{"formula": "non-crystalline In-Zn oxide of metal composition In:Zn = 1:3", "case": "O atom (bonded to 4 Zn; 3.92 Å from the defect) at interstitial H (charge -1; as a hydroxyl; nearest metals Zn at 2.4 Å, Zn at 2.7 Å, Zn at 2.7 Å, In at 2.8 Å and In at 2.9 Å)", "xc": "LAK on r2SCAN geometries", "remark": "such values missed their lab check; a learned potential made the glass; it may ionize in a larger cell; metals trap two of the electrons, and in HSE06 such forms are almost never as stable as charge +1; includes a lasting rearrangement of the glass", "quadrupole coupling C_Q of ¹⁷O [MHz]": 1.42}
{"formula": "amorphous oxide with a metal composition of In:Ga:Zn = 2:3:1", "case": "O atom (bonded to 3 Ga; 3.57 Å from the defect) at an O vacancy holding one H (charge +1; as H on metal; the missing O was bonded to 2 In and 2 Ga; nearest metals Ga at 1.9 Å, Ga at 2.4 Å, In at 2.4 Å, In at 2.8 Å and In at 3.4 Å)", "xc": "DFT-r2SCAN", "remark": "such values missed their lab check; a learned potential made the glass", "quadrupole coupling C_Q of ¹⁷O [MHz]": 4.53, "field-gradient asymmetry η": 0.57}
{"formula": "amorphous In-Zn oxide (In:Zn = 5:1)", "case": "O atom (bonded to 4 In; 3.92 Å from the defect) at an O vacancy holding two H (charge 0; as two H on metals; the missing O was bonded to 3 In; nearest metals In at 1.8 Å, In at 2.3 Å, In at 2.4 Å, In at 3.1 Å and In at 3.3 Å)", "xc": "DFT-r2SCAN", "remark": "such values missed their lab check; a learned potential made the glass", "quadrupole coupling C_Q of ¹⁷O [MHz]": 2.92, "field-gradient asymmetry η": 0.53}
{"formula": "non-crystalline In-Ga oxide of metal composition In:Ga = 3:1", "case": "O atom (bonded to 4 In; 2.83 Å from the defect) at an O vacancy holding one H (charge +1; as H on metal; the missing O was bonded to 4 In; nearest metals In at 1.9 Å, In at 2.3 Å, In at 2.6 Å, In at 2.8 Å and In at 3.3 Å)", "xc": "LAK on r2SCAN geometries", "remark": "such values missed their lab check; a learned potential made the glass; the sign means little, as η is near 1", "quadrupole coupling C_Q of ¹⁷O [MHz]": 3.23}
{"formula": "amorphous oxide with a metal composition of In:Ga:Zn = 3:2:1", "case": "O atom (bonded to 2 In and 2 Ga; 3.96 Å from the defect) at an O vacancy holding one H (charge -1; as H on metal; the missing O was bonded to 2 In and 1 Ga; nearest metals In at 1.9 Å, In at 2.1 Å, Ga at 2.4 Å, Ga at 3.3 Å and Ga at 3.4 Å)", "xc": "DFT-r2SCAN", "remark": "such values missed their lab check; a learned potential made the glass; it may ionize in a larger cell; metals trap two of the electrons, and in HSE06 such forms are almost never as stable as charge +1", "quadrupole coupling C_Q of ¹⁷O [MHz]": 2.23, "field-gradient asymmetry η": 0.56}
{"formula": "amorphous In-Zn oxide (In:Zn = 1:2)", "case": "O atom (bonded to 2 In and 2 Zn; to 2 In and 1 Zn without the defect; 2.55 Å from the defect) at interstitial H (charge -1; as H on metal; nearest metals In at 1.8 Å, Zn at 1.9 Å, Zn at 2.1 Å, In at 2.9 Å and In at 2.9 Å)", "xc": "DFT-r2SCAN", "remark": "such values missed their lab check; a learned potential made the glass; usually not the lowest form at this charge", "quadrupole coupling C_Q of ¹⁷O [MHz]": 2.40, "field-gradient asymmetry η": 0.20}
{"formula": "amorphous oxide with a metal composition of In:Ga:Zn = 1:3:2", "case": "O atom (bonded to 2 Ga and 1 Zn; 3.58 Å from the defect) at an O vacancy (charge 0; the missing O was bonded to 2 In and 1 Ga; nearest metals In at 1.3 Å, In at 1.8 Å, Ga at 2.9 Å, Zn at 3.3 Å and Zn at 3.5 Å)", "xc": "LAK on r2SCAN geometries", "remark": "such values missed their lab check; a learned potential made the glass", "quadrupole coupling C_Q of ¹⁷O [MHz]": 5.03}
{"formula": "non-crystalline In-Zn oxide of metal composition In:Zn = 2:1", "case": "O atom (bonded to 3 In and 1 Zn; 2.27 Å from the defect) at an O vacancy holding one H (charge -1; as H on metal; the missing O was bonded to 3 In and 1 Zn; nearest metals In at 1.9 Å, In at 2.1 Å, In at 2.6 Å, Zn at 2.7 Å and In at 2.9 Å)", "xc": "LAK on r2SCAN geometries", "remark": "such values missed their lab check; a learned potential made the glass; it may ionize in a larger cell; metals trap two of the electrons, and in HSE06 such forms are almost never as stable as charge +1", "quadrupole coupling C_Q of ¹⁷O [MHz]": -3.80}
{"formula": "amorphous oxide with a metal composition of In:Ga:Zn = 10:1:1", "case": "O atom (bonded to 3 In and 1 Ga; 3.97 Å from the defect) at an O vacancy (charge +2; the missing O was bonded to 2 In and 1 Ga; nearest metals Ga at 1.3 Å, In at 2.4 Å, In at 2.5 Å, Zn at 2.9 Å and In at 3.3 Å)", "xc": "HSE06 on r2SCAN geometries", "remark": "such values missed their lab check; a learned potential made the glass; includes a lasting rearrangement of the glass", "quadrupole coupling C_Q of ¹⁷O [MHz]": 1.98}
{"formula": "amorphous oxide with a metal composition of In:Ga:Zn = 1:2:1", "case": "O atom (bonded to 2 In and 2 Ga; 3.06 Å from the defect) at interstitial H (charge +1; as a hydroxyl; nearest metals Ga at 2.5 Å, Ga at 2.5 Å, Zn at 2.9 Å, In at 3.0 Å and In at 4.0 Å)", "xc": "HSE06 on r2SCAN geometries", "remark": "such values missed their lab check; a learned potential made the glass; includes a lasting rearrangement of the glass", "quadrupole coupling C_Q of ¹⁷O [MHz]": -3.02}
{"formula": "amorphous In-Zn oxide (In:Zn = 1:1)", "case": "O atom (bonded to 1 In and 2 Zn at 1.92 to 2.07 Å), defect-free, quenched sample 7", "xc": "LAK on r2SCAN geometries", "remark": "such values missed their lab check; a learned potential made the glass", "quadrupole coupling C_Q of ¹⁷O [MHz]": 4.11}
{"formula": "amorphous oxide with a metal composition of In:Ga:Zn = 2:1:3", "case": "O atom (bonded to 1 Ga and 2 Zn at 1.78 to 1.97 Å), defect-free, quenched sample 7", "xc": "r2SCAN with semicore states", "remark": "such values missed their lab check; a learned potential made the glass", "quadrupole coupling C_Q of ¹⁷O [MHz]": 5.20}
{"formula": "low-density a-InGaZnO₄ (ρ = 5.24 g/cm³)", "case": "O atom (bonded to 2 In and 1 Ga; 3.69 Å from the defect) at an O vacancy with one H 2.1 Å away (charge -1; as H on metal; the missing O was bonded to 2 Ga and 1 Zn; the metals nearest to the vacant site are Ga at 1.4 Å, Ga at 1.4 Å, Zn at 1.9 Å, Ga at 3.8 Å and In at 3.8 Å)", "xc": "HSE06 on r2SCAN geometries", "remark": "such values missed their lab check; a learned potential made the glass; metals trap two of the electrons, and in HSE06 such forms are almost never as stable as charge +1", "quadrupole coupling C_Q of ¹⁷O [MHz]": 5.52}
{"formula": "amorphous oxide with a metal composition of In:Ga:Zn = 1:4:1", "case": "O atom (bonded to 2 Ga and 1 Zn; 2.75 Å from the defect) at interstitial H (charge -1; as H on metal; nearest metals In at 1.7 Å, Ga at 2.6 Å, In at 2.7 Å, Ga at 2.8 Å and Zn at 2.8 Å)", "xc": "DFT-r2SCAN", "remark": "such values missed their lab check; a learned potential made the glass; usually not the lowest form at this charge", "quadrupole coupling C_Q of ¹⁷O [MHz]": 5.43, "field-gradient asymmetry η": 0.64}
{"formula": "non-crystalline In-Zn oxide of metal composition In:Zn = 1:5", "case": "O atom (bonded to 1 In and 3 Zn; 3.07 Å from the defect) at an O vacancy (charge +2; the missing O was bonded to 1 In and 2 Zn; nearest metals In at 2.1 Å, Zn at 2.3 Å, Zn at 2.4 Å, Zn at 3.1 Å and Zn at 3.1 Å)", "xc": "HSE06 on r2SCAN geometries", "remark": "such values missed their lab check; a learned potential made the glass", "quadrupole coupling C_Q of ¹⁷O [MHz]": 4.32}
{"formula": "amorphous Ga-Zn oxide (Ga:Zn = 1:5)", "case": "O atom (bonded to 1 Ga and 3 Zn; 3.11 Å from the defect) at an O vacancy holding one H (charge +1; as H on metal; the missing O was bonded to 1 Ga and 3 Zn; nearest metals Zn at 1.7 Å, Zn at 2.1 Å, Zn at 2.2 Å, Ga at 3.0 Å and Zn at 3.4 Å)", "xc": "LAK on r2SCAN geometries", "remark": "such values missed their lab check; a learned potential made the glass", "quadrupole coupling C_Q of ¹⁷O [MHz]": 2.04}